## Y2CdSe4 (P3m1), P3m1 order with 25% unlike pairs
r2SCAN results
remark: doubtful: it includes the strain energy of another functional's geometry
ΔE relative to the P-6m2 configuration: 90.47 meV per atom

## Mo2SSe3 (P-3m1), P-3m1 order with 5% unlike pairs
PBE0 results
remark: doubtful: it includes the strain energy of another functional's geometry
ΔE relative to the P-6m2 configuration: -1.732 meV per atom

## hexagonal MoSeTe (P63mc, #186)
rev-vdW-DF2 results
ΔE relative to the P-6m2 configuration: -7.368 meV per atom

## trigonal MoSSe (P3m1, #156)
PBE+D3(BJ) results
ΔE relative to the P-6m2 configuration: -2.574 meV per atom